| formula | space group | theory | computed smallest direct gap including spin–orbit coupling (SOC) [eV] |
|---|---|---|---|
| LiH2I | Cmcm | r²SCAN+rVV10 | 5.57 |